Calculated properties

Crystal  Functional  Unrelaxed work of separation [J/m²]  Spacing [Å]  Work function of the contact [eV]  Change of vacuum level on adding the sheet [eV]
HfSe2 monolayer in contact with Rh(111)  r2SCAN+rVV10  1.349  2.267  5.175  -0.236